DFT results

YCr2MoO6 (R3, #146)
functional: r2SCAN+U
⟨q_Bader⟩(Y): 2.24 e
⟨q_Bader⟩(Cr): 1.85 e
⟨q_Bader⟩(Mo): 1.95 e
⟨q_Bader⟩(O): -1.32 e

Na2BaH4 (Cmcm, #63)
functional: r2SCAN+rVV10
enthalpy of formation: -0.39 eV per atom

Y3ScP4 (Cmmm, #65)
functional: HSE06
calculated VBM–CBM gap: 0.00 eV

MgHgS2 (P3m1)
functional: r2SCAN
shortest Mg–S bond length: 2.46 Å
shortest Hg–S bond length: 2.55 Å